Simulation summary

DFT (r2SCAN) gives NbV2Pt in Ama2 a density of 10.7 g/cm3.
DFT (r2SCAN) gives SrLaAuO3 in Cmcm (remark: elastically unstable) a density of 6.84 g/cm3.
r2SCAN+rVV10 gives PbSe2 in Pnnm (remark: elastically unstable) a density of 6.49 g/cm3.
r2SCAN+U gives YVO3 in Imma a density of 5.49 g/cm3.
DFT (r2SCAN) predicts that TiPtZn in P-3m1 has a density of 11.2 g/cm3.
DFT (r2SCAN) predicts that SrCuAu4Sn2 in R-3m (remark: elastically unstable) has a density of 11.2 g/cm3.
DFT (r2SCAN) gives La2Cu3AuSn4 in P-4m2 a density of 8.54 g/cm3.
r2SCAN+rVV10 gives C9H6O4Zn in P21/c a density of 2.07 g/cm3.
DFT (r2SCAN) predicts that La3BCCl3 in P21/m has a density of 5.15 g/cm3.
r2SCAN+rVV10 predicts that Rb3Y3PuS8 in R-3m has a density of 3.95 g/cm3.
r2SCAN+U gives BiCrBO5 in C2/c a density of 7.07 g/cm3.
r2SCAN+rVV10 predicts that SrAgBi2 in P4/nmm has a density of 8.77 g/cm3.
DFT (r2SCAN) predicts that Fe2NiPd9 in P4/mmm has a density of 10.9 g/cm3.
r2SCAN+U gives GeVF4 in Pmn21 a density of 4.00 g/cm3.
DFT (r2SCAN) gives LaNbRuGe2 in I-4m2 a density of 8.03 g/cm3.
r2SCAN+U predicts that BaSrNi2O6 in P-6m2 has a density of 5.78 g/cm3.